Simulation summary

r2SCAN gives the S$_\text{i}$ defect in orthorhombic TiSi$_{2}$ (titanium disilicide) in Cmcm (ground-state configuration, S adjacent to 3 Si and 2 Ti) a shortest S-Si distance of 2.02 Å, a shortest S-Ti distance of 2.20 Å and a distance of S from the nearest ideal Si site of 1.37 Å.